r2SCAN ΔSCF on r2SCAN+rVV10 geometries gives an O atom (in CO; bonded to C) of the adsorbed product of the step CoCp(CO)2 → Co(C5H5)(CO)* + CO* on clean (111) surface of palladium (coverage 0.95 × 10¹⁴ cm⁻²) (remark: not checked against measurements; may be in another magnetic state; the product may have lower forms) a ΔE_B(O 1s) + Φ(adsorbate-free surface), relative to gaseous (C5H5)Co(CO)2, O bonded to C of -2.99 eV, an initial-state part of the O 1s shift (relative to O bonded to C in gaseous CoCp(CO)2, after adding the adsorbate-free surface's work function) of 0.03 eV and a final-state (screening) part of the O 1s shift (relative to O bonded to C in gaseous CoCp(CO)2, after adding the adsorbate-free surface's work function) of -3.02 eV. r2SCAN ΔSCF on HSE06 geometries predicts that an O atom (bonded to 1 H at 0.97 Å, 1 Si at 1.70 Å and 1 Ga at 1.94 Å; bonded to the added H; 1.1 Å into the amorphous SiO2 from the interface at the Ga face (0001) of GaN) at an O vacancy with added H (charge +3; 1.6 Å into the amorphous SiO2 from the interface at the Ga face (0001) of GaN) in a stack of SiO₂ on the polar planes of GaN (remark: atoms' shifts narrowly missed their lab check; one small model of the interface; atoms move off their sites; the passivant doesn't stay bonded at the defect) has a ΔE_B(O 1s) relative to the same atom in the defect-free system of 4.56 eV. HSE06 ΔSCF on r2SCAN geometries predicts that an O atom (of a hydroxyl; neighbours In at 2.12 Å (which has 6 O), In at 2.12 Å (5 O), In at 2.64 Å (6 O); H at 0.972 Å; 0.97 Å from the defect) at two interstitial H from a split H2 (charge 0; as one H on metal and a hydroxyl; the metals nearest to either H are In at 1.8 Å, Ga at 2.3 Å, In at 2.7 Å, In at 2.7 Å and In at 2.8 Å) in amorphous indium gallium oxide with an atomic In:Ga ratio of 1:1 (remark: a learned potential made the glass) has an O 1s core-level shift (CLS) from the mean O binding energy in the pristine film of 1.27 eV. HSE06 ΔSCF on r2SCAN geometries gives an O atom (neighbours Zn at 1.99 Å (which has 3 O), Zn at 2.06 Å (4 O), In at 2.12 Å (5 O), In at 2.19 Å (6 O); 2.0 Å from the defect) at an O vacancy (charge 0; the missing O was bonded to 3 In and 1 Zn; nearest metals In at 1.8 Å, In at 2.0 Å, Zn at 2.5 Å, In at 2.7 Å and In at 3.5 Å) in amorphous In-Zn oxide (In:Zn = 1:3) (remark: not checked against measurements; a learned potential made the glass; it may ionize in a larger cell) an O 1s core-level shift (CLS) from the mean O binding energy in the pristine film of 0.17 eV.